Relaxed structures from a DFT study of interstitial H near the interface of SiO2 on 4H-SiC(11-20)

They can include metastable forms and reference structures, such as a clean host or a free molecule. Learned potentials proposed many of the starting structures, and made any amorphous part.

A periodic cell (C80H5O57Si106, charge -1), relaxed in r2SCAN:
248
Lattice="10.6618 0 0 0 10.0772 0 0.455 0.5969 26.1351" pbc="T T T"
C 8.105 2.12 0.516
Si 2.806 0.162 0.619
C 2.824 2.085 0.581
C 6.42 9.525 0.612
Si 8.121 0.217 0.711
Si 4.572 5.194 0.717
C 4.553 7.084 0.655
C 10.051 7.228 0.735
Si 6.345 7.63 0.66
Si 1.02 2.64 0.768
Si 6.331 2.73 0.766
C 0.934 4.537 0.771
C 6.338 4.602 0.81
Si 9.922 5.358 0.782
C 1.087 9.52 0.751
Si 1.176 7.676 0.885
Si 9.022 2.736 2.138
Si 0.128 0.178 2.223
Si 5.45 0.156 2.162
Si 3.698 2.675 2.185
C 3.686 4.559 2.233
C 7.272 7.114 2.216
Si 3.721 7.719 2.25
Si 9.048 7.777 2.233
C 3.676 9.623 2.189
C 9.016 9.665 2.223
C 5.463 2.044 2.252
C 0.12 2.062 2.257
C 9.028 4.627 2.262
Si 1.912 5.168 2.285
Si 7.25 5.229 2.307
C 1.984 7.039 2.365
Si 2.802 0.173 3.748
C 2.795 2.065 3.733
C 8.135 2.094 3.715
C 6.359 9.622 3.719
Si 8.13 0.201 3.759
Si 1.013 2.687 3.796
Si 6.352 2.688 3.784
C 1.018 4.568 3.809
C 6.351 4.578 3.807
Si 4.579 5.204 3.783
Si 9.911 5.218 3.806
C 4.613 7.105 3.769
C 9.917 7.121 3.778
Si 1.038 7.726 3.823
Si 6.381 7.738 3.765
C 1.029 9.615 3.758
Si 0.136 0.177 5.311
Si 5.466 0.173 5.287
C 0.132 2.067 5.321
C 5.465 2.066 5.311
Si 3.684 2.688 5.294
Si 9.021 2.699 5.296
C 3.689 4.578 5.311
C 9.02 4.587 5.326
Si 1.914 5.206 5.338
Si 7.244 5.213 5.338
C 1.924 7.104 5.341
C 7.255 7.11 5.305
Si 3.701 7.729 5.31
Si 9.026 7.74 5.319
C 3.69 9.618 5.286
C 9.015 9.631 5.295
Si 2.8 0.173 6.84
Si 8.13 0.181 6.843
C 2.798 2.068 6.826
C 8.13 2.074 6.834
C 4.588 7.101 6.835
Si 6.36 7.732 6.845
C 1.022 9.622 6.844
C 6.354 9.62 6.827
Si 1.017 2.693 6.879
Si 6.355 2.692 6.86
C 1.026 4.583 6.86
C 6.352 4.581 6.861
Si 4.578 5.208 6.858
Si 9.915 5.214 6.868
C 9.915 7.113 6.851
Si 1.031 7.736 6.869
Si 10.787 0.202 8.385
C 5.465 2.068 8.389
C 10.793 2.072 8.408
Si 3.685 2.684 8.377
Si 9.027 2.696 8.394
C 3.688 4.581 8.392
C 9.016 4.586 8.387
Si 1.907 5.221 8.406
Si 7.247 5.208 8.399
C 1.921 7.118 8.397
C 7.249 7.106 8.377
Si 3.698 7.726 8.375
Si 9.023 7.737 8.39
C 3.692 9.604 8.367
C 9.014 9.624 8.377
Si 5.462 10.25 8.381
C 2.815 2.022 9.869
C 8.118 2.07 9.923
Si 6.339 2.691 9.949
C 0.99 4.586 9.877
C 6.364 4.581 9.933
Si 4.587 5.209 9.938
Si 9.919 5.22 9.918
C 4.59 7.105 9.901
C 9.919 7.118 9.923
Si 6.366 7.73 9.917
Si 1.015 7.788 9.909
C 6.349 9.619 9.918
C 1.004 9.656 9.918
Si 2.8 10.243 9.909
Si 8.124 10.253 9.922
Si 1.058 2.695 10.026
Si 3.613 2.665 11.442
C 7.275 7.102 11.446
Si 3.731 7.76 11.433
C 10.732 2.044 11.525
C 5.448 2.065 11.487
Si 8.999 2.687 11.468
Si 1.922 4.437 11.485
C 3.772 4.552 11.466
C 9.04 4.584 11.459
Si 7.258 5.206 11.471
H 1.888 6.271 11.458
C 1.925 7.351 11.464
Si 9.044 7.736 11.464
C 3.697 9.631 11.46
C 8.997 9.612 11.46
Si 5.455 10.272 11.463
Si 10.768 10.258 11.484
C 4.647 7.043 12.907
C 2.753 1.991 12.967
C 8.08 2.052 13.007
Si 1.032 2.697 13.041
Si 6.324 2.688 13.041
C 6.384 4.573 13.033
Si 4.603 5.164 13.004
Si 9.959 5.234 12.979
C 9.954 7.119 13.008
Si 6.383 7.741 12.959
Si 1.056 7.794 13.043
C 0.988 9.649 13.041
C 6.308 9.63 12.999
Si 2.774 10.224 13.014
Si 8.085 10.231 12.995
C 1.054 4.61 13.121
Si 8.979 2.733 14.449
Si 3.858 7.67 14.411
Si 3.566 2.589 14.464
C 9.041 4.615 14.492
Si 7.292 5.297 14.506
C 2.071 7.211 14.544
C 7.262 7.159 14.507
Si 9.02 7.704 14.533
C 3.731 9.504 14.498
C 8.985 9.557 14.48
Si 10.688 10.233 14.54
C 5.357 2.04 14.583
C 10.712 2.031 14.605
C 3.726 4.504 14.597
Si 1.985 5.327 14.611
Si 5.451 10.22 14.592
H 8.482 9.933 15.379
H 2.882 2.113 15.683
O 4.758 7.25 15.754
O 3.058 9.479 15.825
O 5.487 2.706 15.894
O 6.438 5.02 15.878
O 0.971 5.075 15.867
Si 10.021 5.319 15.925
O 9.699 6.93 15.864
O 0.555 9.466 15.891
O 6.199 9.459 15.854
O 0.332 2.445 16.019
O 8.44 2.353 15.978
Si 4.991 4.294 15.989
Si 6.295 7.811 15.975
Si 1.781 8.409 15.966
Si 9.674 2.819 16.95
O 9.596 4.438 17.239
O 4.36 4.622 17.435
O 6.938 7.48 17.44
O 1.661 7.605 17.359
O 9.658 2.075 18.356
Si 7.169 8.121 18.917
Si 4.56 4.275 18.986
Si 1.736 7.787 18.951
O 8.614 8.871 18.98
O 3.317 8.021 19.23
O 5.865 9.061 19.157
O 4.014 2.803 19.287
O 6.126 4.317 19.367
O 0.642 8.916 19.369
O 3.702 10.422 19.624
O 1.403 6.467 19.843
Si 9.311 2.111 19.923
O 3.754 5.306 19.912
Si 4.412 9.019 19.858
Si 9.841 9.207 20.005
Si 3.304 1.742 20.242
O 1.714 1.999 20.247
O 7.759 2.439 20.189
O 7.2 7.084 20.154
O 9.695 0.659 20.475
O 10.167 3.205 20.746
Si 6.874 3.694 20.66
Si 2.47 5.7 20.8
Si 0.993 2.978 21.312
O 7.745 4.863 21.338
O 1.747 4.401 21.414
O 9.729 8.395 21.39
O 4.604 8.648 21.42
Si 7.18 6.348 21.593
O 3.72 1.778 21.801
O 5.798 3.259 21.762
O 3.022 6.612 22.027
O 5.661 6.353 22.169
Si 4.415 7.367 22.389
Si 5 2.208 22.67
O 8.113 7 22.741
O 1.018 2.294 22.791
Si 8.992 8.352 22.82
O 5.908 0.927 22.98
O 7.996 9.581 23.126
Si 7.198 0.665 23.92
O 8.083 2.03 23.923
O 4.417 7.893 23.911
O 4.532 2.894 24.042
O 10.046 3.774 24.044
O 10.137 8.281 23.966
Si 0.863 3.133 24.164
O 2.228 4.023 24.336
O 7.597 4.565 24.431
Si 8.648 3.306 24.747
Si 3.64 3.668 25.126
Si 3.967 8.354 25.382
Si 10.305 8.983 25.407
O 6.479 10.474 25.375
O 4.322 5.098 25.526
Si 7.77 5.798 25.503
O 7.451 7.422 25.461
O 0.971 9.959 25.522
O 3.874 9.994 25.476
O 9.151 10.118 25.52
O 0.763 2.454 25.634
H 6.018 2.89 25.735
O 9.381 5.656 25.675
O 2.476 7.748 25.699
H 1.915 5.531 26.035

A periodic cell (C80H5O57Si106, charge -1), relaxed in r2SCAN:
248
Lattice="10.6618 0 0 0 10.0772 0 0.455 0.5969 26.1351" pbc="T T T"
C 8.101 2.117 0.515
Si 2.803 0.158 0.618
C 2.822 2.08 0.579
C 6.416 9.522 0.61
Si 8.117 0.214 0.709
Si 4.569 5.191 0.717
C 4.55 7.08 0.656
C 10.047 7.225 0.734
Si 6.341 7.627 0.659
Si 1.017 2.636 0.765
Si 6.327 2.727 0.764
C 0.93 4.533 0.771
C 6.335 4.599 0.808
Si 9.918 5.355 0.781
C 1.084 9.516 0.75
Si 1.172 7.672 0.884
Si 9.018 2.732 2.135
Si 0.124 0.174 2.221
Si 5.446 0.152 2.16
Si 3.694 2.671 2.183
C 3.682 4.555 2.233
C 7.268 7.111 2.214
Si 3.717 7.715 2.249
Si 9.044 7.774 2.232
C 3.672 9.619 2.189
C 9.012 9.661 2.221
C 5.459 2.041 2.25
C 0.117 2.058 2.255
C 9.024 4.624 2.261
Si 1.908 5.165 2.285
Si 7.246 5.226 2.305
C 1.98 7.035 2.365
Si 2.799 0.169 3.746
C 2.791 2.061 3.733
C 8.131 2.091 3.713
C 6.355 9.618 3.718
Si 8.126 0.198 3.756
Si 1.009 2.682 3.793
Si 6.348 2.684 3.781
C 1.014 4.564 3.811
C 6.346 4.575 3.806
Si 4.575 5.201 3.781
Si 9.907 5.216 3.805
C 4.609 7.101 3.769
C 9.912 7.118 3.777
Si 1.033 7.722 3.822
Si 6.377 7.734 3.764
C 1.026 9.611 3.756
Si 0.132 0.17 5.309
Si 5.463 0.168 5.287
C 0.126 2.061 5.319
C 5.462 2.062 5.308
Si 3.682 2.684 5.292
Si 9.014 2.697 5.293
C 3.684 4.575 5.31
C 9.016 4.584 5.325
Si 1.909 5.205 5.338
Si 7.239 5.21 5.336
C 1.918 7.101 5.341
C 7.25 7.107 5.303
Si 3.696 7.725 5.309
Si 9.021 7.737 5.319
C 3.687 9.614 5.284
C 9.012 9.628 5.291
Si 2.799 0.167 6.837
Si 8.128 0.174 6.84
C 2.793 2.062 6.826
C 8.125 2.07 6.831
C 4.582 7.1 6.835
Si 6.358 7.729 6.846
C 1.02 9.618 6.843
C 6.352 9.617 6.825
Si 1.015 2.688 6.864
Si 6.348 2.687 6.856
C 1.018 4.577 6.865
C 6.35 4.577 6.86
Si 4.575 5.206 6.855
Si 9.905 5.217 6.866
C 9.907 7.112 6.852
Si 1.023 7.73 6.87
C 5.459 2.06 8.387
C 10.786 2.069 8.401
Si 3.681 2.682 8.375
Si 9.011 2.7 8.389
C 3.684 4.572 8.383
C 9.017 4.587 8.39
Si 1.909 5.211 8.405
Si 7.24 5.213 8.401
C 1.913 7.106 8.391
C 7.239 7.107 8.378
Si 3.689 7.723 8.375
Si 9.017 7.735 8.407
C 3.692 9.609 8.367
C 9.012 9.624 8.37
Si 5.466 10.242 8.383
Si 10.789 10.252 8.395
C 2.786 2.044 9.892
C 8.12 2.081 9.921
Si 6.344 2.687 9.939
C 1.019 4.58 9.934
C 6.354 4.568 9.928
Si 4.58 5.195 9.929
Si 9.905 5.236 9.933
C 4.578 7.092 9.898
C 9.906 7.123 9.933
Si 1.001 7.733 9.926
Si 6.356 7.728 9.925
C 1.026 9.624 9.92
C 6.355 9.62 9.924
Si 2.797 10.231 9.912
Si 8.141 10.266 9.92
Si 1.015 2.695 9.95
Si 3.669 2.657 11.426
C 3.674 4.523 11.44
C 1.89 7.102 11.439
C 7.269 7.075 11.4
Si 3.644 7.702 11.401
C 9.058 9.687 11.417
C 5.449 2.068 11.48
C 10.79 2.1 11.514
Si 9.009 2.702 11.474
C 9.031 4.59 11.462
Si 1.918 5.207 11.471
Si 7.243 5.21 11.468
Si 9.024 7.804 11.547
C 3.681 9.589 11.454
Si 5.449 10.251 11.473
Si 10.806 10.28 11.464
H 5.492 7.117 12.672
C 2.749 2.022 12.915
C 4.445 6.924 12.878
C 8.105 2.067 13
C 6.355 4.586 13.026
Si 4.538 5.084 13.007
Si 9.956 5.245 12.98
C 9.991 7.113 13.032
Si 1.08 7.745 13.016
Si 7.078 8.032 12.987
C 1.012 9.627 13.013
C 6.306 9.715 13.011
Si 2.781 10.222 12.996
Si 8.142 10.191 13.003
Si 1.037 2.734 13.064
Si 6.347 2.686 13.05
C 1.089 4.623 13.05
Si 8.987 2.748 14.44
Si 3.866 7.674 14.406
Si 3.565 2.56 14.455
C 9.042 4.629 14.492
Si 7.282 5.311 14.505
C 2.081 7.208 14.545
C 3.744 9.513 14.491
C 9.034 9.619 14.543
Si 10.736 10.244 14.532
C 5.359 2.036 14.586
C 10.74 2.06 14.593
C 3.701 4.457 14.61
Si 1.991 5.324 14.603
C 7.31 7.151 14.59
Si 9.061 7.748 14.552
Si 5.459 10.229 14.589
H 8.592 10.027 15.456
H 2.861 2.014 15.631
O 4.777 7.237 15.725
O 0.97 5.045 15.836
O 3.107 9.441 15.837
O 5.45 2.681 15.913
O 6.43 4.984 15.865
Si 10.027 5.337 15.926
O 9.766 6.949 15.889
O 0.623 9.507 15.888
O 6.198 9.466 15.855
O 0.352 2.445 16.01
O 8.459 2.361 15.969
Si 4.979 4.274 15.993
Si 6.3 7.821 15.978
Si 1.803 8.403 15.966
Si 9.691 2.825 16.941
O 9.613 4.441 17.235
O 4.349 4.62 17.436
O 1.675 7.603 17.36
O 6.908 7.487 17.461
O 9.68 2.077 18.345
Si 7.154 8.137 18.926
Si 4.555 4.263 18.984
Si 1.737 7.784 18.952
O 8.605 8.879 18.981
O 3.321 8 19.244
O 5.856 9.088 19.174
O 4.058 2.769 19.273
O 6.118 4.34 19.37
O 0.639 8.914 19.364
O 3.65 10.402 19.643
O 1.393 6.468 19.845
Si 9.313 2.114 19.909
O 3.72 5.26 19.92
Si 4.401 9.018 19.868
Si 9.838 9.21 19.999
Si 3.305 1.746 20.237
O 1.722 2.046 20.235
O 7.76 2.45 20.158
O 7.187 7.103 20.166
O 9.696 0.664 20.467
Si 6.878 3.701 20.649
O 10.156 3.206 20.747
Si 2.452 5.699 20.808
Si 0.982 2.991 21.316
O 7.749 4.869 21.329
O 1.709 4.425 21.45
O 9.726 8.4 21.387
O 4.604 8.648 21.43
Si 7.177 6.351 21.594
O 3.722 1.791 21.797
O 5.814 3.254 21.759
O 3.021 6.613 22.025
O 5.658 6.346 22.173
Si 4.415 7.363 22.391
Si 5.004 2.212 22.665
O 8.112 6.998 22.744
O 1.013 2.288 22.787
Si 8.99 8.351 22.816
O 5.903 0.925 22.979
O 7.993 9.579 23.126
Si 7.194 0.663 23.918
O 8.079 2.027 23.922
O 4.417 7.885 23.915
O 4.536 2.899 24.038
O 10.043 3.771 24.044
O 10.136 8.28 23.964
Si 0.86 3.127 24.161
O 2.226 4.015 24.336
O 7.594 4.562 24.429
Si 8.645 3.303 24.744
Si 3.639 3.665 25.123
Si 3.963 8.349 25.382
Si 10.302 8.98 25.405
O 6.475 10.471 25.374
O 4.317 5.095 25.527
Si 7.766 5.795 25.501
O 7.447 7.419 25.46
O 0.968 9.955 25.521
O 3.871 9.989 25.476
O 9.148 10.115 25.52
O 0.759 2.449 25.632
H 6.015 2.886 25.734
O 9.377 5.652 25.675
O 2.472 7.744 25.699
H 1.912 5.528 26.037

A periodic cell (C80H5O57Si106, charge -1), relaxed in r2SCAN:
248
Lattice="10.6618 0 0 0 10.0772 0 0.455 0.5969 26.1351" pbc="T T T"
C 8.104 2.123 0.517
Si 2.805 0.165 0.62
C 2.822 2.087 0.584
C 6.421 9.527 0.613
Si 8.121 0.22 0.711
Si 4.572 5.197 0.715
C 4.553 7.087 0.654
C 10.051 7.231 0.734
Si 6.345 7.632 0.66
Si 1.019 2.644 0.769
Si 6.33 2.733 0.765
C 0.933 4.54 0.773
C 6.338 4.606 0.809
Si 9.921 5.361 0.781
C 1.086 9.523 0.752
Si 1.176 7.679 0.885
Si 9.021 2.739 2.137
Si 0.127 0.181 2.223
Si 5.449 0.16 2.16
Si 3.697 2.678 2.186
C 3.685 4.562 2.233
C 7.272 7.117 2.215
Si 3.72 7.722 2.248
Si 9.048 7.78 2.232
C 3.675 9.626 2.189
C 9.016 9.668 2.223
C 5.462 2.048 2.25
C 0.119 2.065 2.258
C 9.028 4.63 2.262
Si 1.912 5.172 2.287
Si 7.249 5.233 2.305
C 1.983 7.043 2.366
Si 2.802 0.178 3.748
C 2.794 2.07 3.735
C 8.134 2.098 3.714
C 6.358 9.626 3.718
Si 8.129 0.205 3.758
Si 1.013 2.69 3.796
Si 6.351 2.692 3.781
C 1.018 4.572 3.812
C 6.35 4.582 3.806
Si 4.578 5.209 3.781
Si 9.911 5.222 3.805
C 4.613 7.109 3.768
C 9.917 7.125 3.777
Si 1.037 7.729 3.823
Si 6.381 7.742 3.763
C 1.029 9.619 3.759
Si 0.135 0.179 5.311
Si 5.465 0.177 5.285
C 0.129 2.069 5.322
C 5.464 2.07 5.307
Si 3.685 2.694 5.296
Si 9.017 2.703 5.294
C 3.688 4.584 5.31
C 9.019 4.59 5.325
Si 1.913 5.212 5.341
Si 7.243 5.217 5.337
C 1.923 7.109 5.342
C 7.255 7.114 5.302
Si 3.701 7.734 5.308
Si 9.026 7.744 5.316
C 3.69 9.623 5.285
C 9.015 9.635 5.294
Si 2.801 0.181 6.839
Si 8.129 0.184 6.842
C 2.797 2.074 6.831
C 8.127 2.077 6.832
C 4.587 7.11 6.832
C 9.916 7.117 6.847
Si 6.361 7.737 6.843
C 1.022 9.626 6.845
C 6.353 9.625 6.825
Si 1.02 2.697 6.868
Si 6.347 2.697 6.856
C 1.023 4.586 6.868
C 6.353 4.585 6.86
Si 4.578 5.213 6.857
Si 9.91 5.219 6.865
Si 1.031 7.738 6.871
C 5.46 2.075 8.384
C 10.792 2.078 8.403
Si 3.68 2.697 8.393
Si 9.018 2.701 8.39
C 3.69 4.587 8.385
C 9.018 4.589 8.388
Si 1.916 5.216 8.414
Si 7.243 5.216 8.4
C 1.921 7.114 8.395
C 7.254 7.109 8.369
Si 3.698 7.737 8.372
Si 9.026 7.739 8.388
C 3.685 9.625 8.37
C 9.016 9.629 8.375
Si 5.462 10.257 8.381
Si 10.792 10.262 8.394
C 2.789 2.072 9.91
C 8.126 2.077 9.918
Si 6.347 2.692 9.938
C 1.02 4.591 9.942
C 6.355 4.59 9.936
Si 4.574 5.22 9.935
Si 9.912 5.215 9.927
C 4.595 7.116 9.887
C 9.923 7.114 9.916
Si 1.031 7.743 9.933
Si 6.371 7.736 9.908
C 1.012 9.633 9.929
C 6.353 9.612 9.907
Si 2.786 10.278 9.912
Si 8.124 10.258 9.922
Si 1.024 2.702 9.962
C 5.472 2.031 11.434
C 3.654 4.575 11.413
C 7.285 7.125 11.435
Si 3.691 7.782 11.389
C 3.669 9.644 11.438
Si 5.453 10.258 11.449
C 10.771 2.091 11.516
Si 3.71 2.684 11.503
Si 8.993 2.703 11.474
C 9.03 4.592 11.456
Si 1.929 5.227 11.479
Si 7.25 5.222 11.48
C 1.929 7.123 11.459
Si 9.053 7.747 11.459
C 9.011 9.634 11.455
Si 10.785 10.27 11.481
H 4.815 6.211 12.691
C 2.707 1.999 12.931
C 4.678 7.268 12.852
Si 6.428 7.819 12.948
C 8.073 2.064 12.994
Si 6.242 2.686 13.046
Si 4.546 4.396 13.048
C 6.413 4.584 13.018
Si 9.945 5.233 12.977
C 9.95 7.116 13.007
Si 1.068 7.744 13.014
C 0.991 9.612 13.017
C 6.33 9.68 13.001
Si 2.757 10.226 13
Si 8.097 10.267 12.993
Si 1.02 2.724 13.075
C 1.081 4.627 13.056
Si 8.954 2.74 14.437
Si 3.857 7.677 14.401
Si 3.579 2.521 14.456
C 9.026 4.62 14.486
Si 7.269 5.308 14.479
C 2.077 7.197 14.53
C 7.261 7.168 14.498
Si 9.017 7.712 14.531
C 3.726 9.512 14.498
C 8.99 9.566 14.474
Si 10.699 10.224 14.521
C 10.704 2.046 14.598
Si 1.986 5.316 14.622
Si 5.464 10.205 14.625
C 5.379 1.983 14.657
C 3.654 4.437 14.712
H 8.492 9.943 15.376
H 2.879 1.924 15.625
O 4.754 7.22 15.727
O 6.413 5.01 15.847
O 0.934 5.069 15.843
O 3.074 9.45 15.839
Si 9.992 5.322 15.919
O 9.686 6.937 15.867
O 6.198 9.415 15.876
O 0.57 9.463 15.871
O 8.427 2.348 15.966
O 0.319 2.436 16.014
O 5.49 2.678 15.953
Si 4.981 4.259 16.026
Si 6.29 7.772 15.975
Si 1.788 8.396 15.958
Si 9.656 2.817 16.94
O 9.573 4.435 17.232
O 1.653 7.588 17.349
O 6.925 7.427 17.445
O 4.388 4.633 17.476
O 9.638 2.075 18.347
Si 1.738 7.769 18.941
Si 7.166 8.085 18.912
Si 4.58 4.273 19.019
O 8.613 8.836 18.971
O 3.316 8.015 19.216
O 5.869 9.035 19.151
O 4.026 2.803 19.312
O 6.146 4.309 19.396
O 0.64 8.893 19.362
O 3.719 10.415 19.624
O 1.415 6.45 19.838
Si 4.415 9.005 19.849
Si 9.311 2.096 19.919
O 3.776 5.304 19.946
Si 9.838 9.185 19.993
Si 3.313 1.73 20.249
O 7.765 2.421 20.218
O 7.199 7.062 20.163
O 1.722 1.983 20.251
O 9.697 0.64 20.454
O 10.174 3.187 20.74
Si 6.887 3.681 20.689
Si 2.475 5.692 20.811
Si 0.998 2.965 21.311
O 1.749 4.389 21.416
O 7.754 4.851 21.37
O 9.727 8.384 21.387
O 4.603 8.631 21.412
Si 7.18 6.337 21.607
O 3.721 1.763 21.812
O 5.801 3.25 21.784
O 3.015 6.608 22.041
O 5.661 6.345 22.183
Si 4.414 7.36 22.391
Si 4.998 2.196 22.681
O 1.018 2.288 22.794
O 8.111 7 22.751
Si 8.994 8.349 22.818
O 5.908 0.914 22.986
O 8.004 9.583 23.125
Si 7.202 0.662 23.921
O 8.081 2.031 23.924
O 4.417 7.899 23.911
O 10.045 3.774 24.043
O 10.141 8.283 23.965
O 4.527 2.88 24.052
Si 0.862 3.132 24.164
O 2.227 4.023 24.337
O 7.597 4.566 24.432
Si 8.647 3.307 24.745
Si 3.638 3.668 25.128
Si 3.967 8.358 25.38
Si 10.306 8.985 25.405
O 6.481 10.473 25.377
O 4.322 5.098 25.525
Si 7.771 5.801 25.502
O 7.452 7.425 25.462
O 0.97 9.962 25.523
O 3.874 9.998 25.477
O 9.151 10.12 25.52
O 0.761 2.457 25.636
H 6.019 2.891 25.733
O 9.381 5.658 25.675
O 2.476 7.751 25.699
H 1.915 5.533 26.038

A periodic cell (C80H5O57Si106, net moment 1 μB), relaxed in r2SCAN:
248
Lattice="10.6618 0 0 0 10.0772 0 0.455 0.5969 26.1351" pbc="T T T"
C 8.103 2.122 0.517
Si 2.804 0.166 0.617
C 2.822 2.087 0.584
C 6.419 9.527 0.611
Si 8.12 0.22 0.708
Si 4.571 5.197 0.714
C 4.552 7.087 0.655
C 10.05 7.231 0.736
Si 6.343 7.632 0.658
Si 1.019 2.644 0.767
Si 6.33 2.733 0.763
C 0.933 4.54 0.774
C 6.337 4.605 0.809
Si 9.92 5.362 0.779
C 1.085 9.523 0.751
Si 1.174 7.679 0.883
Si 9.02 2.739 2.132
Si 0.126 0.182 2.22
Si 5.448 0.16 2.157
Si 3.697 2.678 2.182
C 3.684 4.562 2.235
C 7.27 7.117 2.217
Si 3.719 7.722 2.245
Si 9.046 7.781 2.229
C 3.674 9.626 2.19
C 9.014 9.668 2.224
C 5.461 2.048 2.253
C 0.118 2.065 2.259
C 9.027 4.63 2.263
Si 1.911 5.172 2.284
Si 7.248 5.233 2.303
C 1.982 7.043 2.367
Si 2.801 0.177 3.743
C 2.794 2.07 3.736
C 8.133 2.098 3.716
C 6.357 9.626 3.72
Si 8.127 0.205 3.754
Si 1.012 2.69 3.792
Si 6.351 2.692 3.778
C 1.016 4.572 3.814
C 6.349 4.582 3.809
Si 4.577 5.209 3.778
Si 9.91 5.223 3.802
C 4.612 7.109 3.77
C 9.915 7.125 3.779
Si 1.036 7.729 3.819
Si 6.379 7.742 3.76
C 1.027 9.619 3.76
Si 0.133 0.178 5.305
Si 5.464 0.177 5.281
C 0.128 2.069 5.323
C 5.463 2.07 5.311
Si 3.685 2.693 5.289
Si 9.016 2.703 5.289
C 3.687 4.584 5.314
C 9.018 4.59 5.328
Si 1.912 5.213 5.336
Si 7.242 5.218 5.333
C 1.922 7.109 5.344
C 7.253 7.115 5.306
Si 3.7 7.734 5.303
Si 9.024 7.744 5.313
C 3.689 9.623 5.287
C 9.014 9.635 5.296
Si 2.799 0.179 6.831
Si 8.128 0.183 6.838
C 2.796 2.074 6.831
C 8.126 2.077 6.835
C 4.586 7.11 6.836
Si 6.36 7.738 6.84
C 1.021 9.627 6.847
C 6.352 9.626 6.828
Si 1.018 2.697 6.862
Si 6.348 2.697 6.852
C 1.022 4.585 6.871
C 6.352 4.586 6.865
Si 4.578 5.215 6.853
Si 9.909 5.22 6.86
C 9.914 7.117 6.85
Si 1.029 7.738 6.866
C 5.46 2.075 8.392
C 10.788 2.077 8.405
Si 3.681 2.697 8.377
Si 9.014 2.701 8.384
C 3.689 4.586 8.392
C 9.018 4.589 8.392
Si 1.913 5.217 8.406
Si 7.244 5.219 8.397
C 1.92 7.114 8.397
C 7.251 7.112 8.377
Si 3.696 7.735 8.367
Si 9.025 7.74 8.385
C 3.685 9.623 8.371
C 9.014 9.629 8.378
Si 5.462 10.256 8.375
Si 10.79 10.26 8.388
C 2.781 2.067 9.897
C 8.123 2.077 9.925
Si 6.347 2.696 9.937
C 1.023 4.59 9.947
C 6.356 4.59 9.941
Si 4.579 5.216 9.931
Si 9.912 5.219 9.925
C 4.591 7.112 9.895
C 9.923 7.114 9.919
Si 1.03 7.741 9.929
Si 6.369 7.738 9.912
C 1.012 9.631 9.929
C 6.35 9.622 9.916
Si 2.784 10.267 9.901
Si 8.126 10.258 9.919
Si 1.013 2.703 9.953
Si 3.671 2.657 11.449
C 3.662 4.551 11.436
C 7.284 7.121 11.445
Si 3.688 7.788 11.385
C 3.67 9.651 11.437
C 5.457 2.06 11.466
C 10.776 2.09 11.517
Si 9.004 2.703 11.467
C 9.031 4.591 11.462
Si 1.922 5.225 11.483
Si 7.252 5.219 11.475
C 1.933 7.12 11.461
Si 9.058 7.744 11.46
C 9.013 9.632 11.457
Si 5.452 10.264 11.451
Si 10.787 10.267 11.477
H 4.873 6.231 12.609
C 2.726 2.019 12.934
C 4.682 7.267 12.852
C 8.097 2.059 13
C 6.4 4.56 13.03
Si 9.945 5.237 12.981
C 9.955 7.119 13.011
Si 1.074 7.746 13.016
Si 6.437 7.825 12.953
C 0.997 9.619 13.017
C 6.334 9.686 12.999
Si 2.76 10.229 12.995
Si 8.109 10.256 12.995
Si 1.018 2.727 13.075
Si 6.317 2.662 13.052
Si 4.547 4.514 13.061
C 1.081 4.627 13.06
Si 3.859 7.673 14.408
Si 3.555 2.51 14.491
Si 8.972 2.742 14.451
C 9.028 4.621 14.49
Si 7.274 5.308 14.499
C 2.082 7.195 14.534
C 7.262 7.168 14.502
Si 9.023 7.71 14.538
C 3.728 9.512 14.488
C 8.994 9.565 14.479
Si 10.704 10.222 14.525
C 5.367 2.009 14.625
C 10.717 2.044 14.603
Si 1.977 5.319 14.621
Si 5.463 10.209 14.61
C 3.666 4.428 14.699
H 8.498 9.944 15.381
H 2.861 1.929 15.659
O 4.761 7.227 15.727
O 0.939 5.063 15.844
O 3.077 9.454 15.825
O 5.488 2.672 15.931
O 6.418 5.005 15.859
Si 9.996 5.321 15.932
O 9.693 6.934 15.87
O 6.198 9.435 15.862
O 0.576 9.462 15.871
O 8.439 2.345 15.969
O 0.328 2.436 16.015
Si 4.989 4.256 16.041
Si 6.295 7.79 15.984
Si 1.792 8.395 15.97
Si 9.665 2.809 16.956
O 9.578 4.43 17.234
O 6.934 7.445 17.441
O 1.659 7.585 17.351
O 4.372 4.619 17.472
O 9.65 2.064 18.354
Si 7.167 8.093 18.924
Si 4.567 4.269 19.028
Si 1.737 7.77 18.952
O 8.613 8.842 18.972
O 5.865 9.036 19.145
O 3.316 8.019 19.213
O 4.001 2.804 19.309
O 6.137 4.298 19.382
O 0.636 8.894 19.355
O 3.72 10.418 19.622
O 1.412 6.45 19.841
Si 9.311 2.093 19.93
O 3.771 5.314 19.94
Si 4.414 9.006 19.854
Si 9.838 9.184 20.001
O 7.762 2.421 20.203
O 7.196 7.06 20.161
Si 3.303 1.725 20.256
O 1.711 1.971 20.256
O 9.696 0.638 20.464
O 10.171 3.189 20.743
Si 6.882 3.677 20.681
Si 2.471 5.691 20.816
Si 0.995 2.96 21.316
O 1.753 4.382 21.412
O 7.748 4.848 21.359
O 9.727 8.376 21.388
O 4.604 8.629 21.413
Si 7.177 6.333 21.607
O 3.715 1.762 21.815
O 5.794 3.244 21.771
O 3.013 6.608 22.043
O 5.657 6.34 22.18
Si 4.413 7.357 22.393
Si 4.996 2.194 22.68
O 1.014 2.284 22.797
O 8.109 6.994 22.751
Si 8.993 8.344 22.82
O 5.906 0.913 22.984
O 8.002 9.578 23.125
Si 7.2 0.659 23.919
O 8.079 2.028 23.924
O 4.42 7.896 23.912
O 10.044 3.774 24.045
O 10.139 8.278 23.966
O 4.531 2.884 24.051
Si 0.859 3.13 24.166
O 2.225 4.02 24.339
O 7.593 4.565 24.432
Si 8.645 3.306 24.742
Si 3.638 3.668 25.125
Si 3.966 8.358 25.379
Si 10.305 8.984 25.403
O 6.479 10.472 25.376
O 4.319 5.098 25.527
Si 7.769 5.8 25.5
O 7.451 7.425 25.462
O 0.971 9.961 25.523
O 3.874 9.997 25.478
O 9.151 10.119 25.521
O 0.758 2.455 25.639
H 6.016 2.887 25.736
O 9.379 5.657 25.676
O 2.476 7.75 25.701
H 1.915 5.533 26.038
